Calculated properties

- Cd$_5$S$_4$Te (R3m, no. 160): PBEsol V/N 26.4 Å^3/atom
- YOBr (P4/nmm): SevenNet-0 (machine-learned potential) (remark: doubtful: it relaxed to a cell whose proportions differ from the given one's by over 8%) V/N 23.3 Å^3/atom